Computed values

| Compound | Space group | Case | Theory | Remark | Substitution energy [eV] |
|---|---|---|---|---|---|
| Ni2CuZn5 | I4/mmm | Li substitutional on Cu, 1-in-4 replacement | r2SCAN-L | doubtful: it includes the strain energy of another functional's geometry | -0.17 |
| Hg2Zn2SeTe3 | P-4m2 | Cl substitutional on Te (next to 2 Hg and 2 Zn), 1-in-12 replacement | PET-OMat-S (machine-learned potential) | - | -0.72 |